Compound	Space group	Functional	Result
Cu4InP10	R3m	DFT-r2SCAN	bare Drude plasma energy 2.22 eV; lowest bare plasma energy over all polarisations 2.00 eV; lowest plasmon energy ħω_pl 17.71 eV; fraction of incident sunlight absorbed by an opaque specimen 66 %; T_vis of a 10 nm film 44 %; hyperbolic bandwidth 0.00 eV
Sr3GaAlSn2	Imm2	DFT-r2SCAN	bare Drude plasma energy 2.36 eV; lowest bare plasma energy over all polarisations 1.03 eV; lowest plasmon energy ħω_pl 0.64 eV; interband threshold energy Eib 0.59 eV; width of the transparent region above the plasmon frequency 0.00 eV; fraction of incident sunlight absorbed by an opaque specimen 57 %
CaZn2	Imma	DFT-r2SCAN	bare Drude plasma energy 4.69 eV; lowest bare plasma energy over all polarisations 4.20 eV; plasmonic FOM (−Re ε/Im ε) at 633 nm 0.58; fraction of incident sunlight absorbed by an opaque specimen 32 %; T_vis of a 10 nm film 26 %; mean ε2 over 800–2500 nm (interband only, no Drude term) 37
La2Cu4ZnGa3	P-4m2	DFT-r2SCAN	bare Drude plasma energy 4.39 eV; lowest bare plasma energy over all polarisations 3.77 eV; lowest plasmon energy ħω_pl 13.05 eV; plasmonic FOM (−Re ε/Im ε) at 633 nm 0.53; fraction of incident sunlight absorbed by an opaque specimen 35 %; T_vis of a 10 nm film 34 %
Ca3Au4In2	C2/m	DFT-r2SCAN	bare Drude plasma energy 4.27 eV; lowest bare plasma energy over all polarisations 3.08 eV; lowest plasmon energy ħω_pl 10.92 eV; plasmonic FOM (−Re ε/Im ε) at 633 nm 0.19; fraction of incident sunlight absorbed by an opaque specimen 36 %; T_vis of a 10 nm film 29 %
MnAlO4	I41md	r²SCAN+U	bare Drude plasma energy 0.94 eV; lowest bare plasma energy over all polarisations 0.83 eV; lowest plasmon energy ħω_pl 7.76 eV; fraction of incident sunlight absorbed by an opaque specimen 75 %; T_vis of a 10 nm film 69 %; hyperbolic bandwidth 0.00 eV
TaMo3BeB3	Amm2	DFT-r2SCAN	bare Drude plasma energy 5.37 eV; lowest bare plasma energy over all polarisations 4.79 eV; fraction of incident sunlight absorbed by an opaque specimen 41 %; T_vis of a 10 nm film 25 %; hyperbolic bandwidth 0.00 eV; mean ε2 over 800–2500 nm (interband only, no Drude term) 34
BaZn2Ga	Amm2	DFT-r2SCAN	bare Drude plasma energy 3.79 eV; lowest bare plasma energy over all polarisations 3.09 eV; lowest plasmon energy ħω_pl 10.45 eV; plasmonic FOM (−Re ε/Im ε) at 633 nm 0.01; fraction of incident sunlight absorbed by an opaque specimen 44 %; T_vis of a 10 nm film 24 %